* Sc2AsPS8 in P1: MS2 (remark: doubtful: it includes the strain energy of another functional's geometry) energy of mixing ΔE_mix (reference states: ScPS4 and ScAsS4, both in space group P-1) 1.965 meV/atom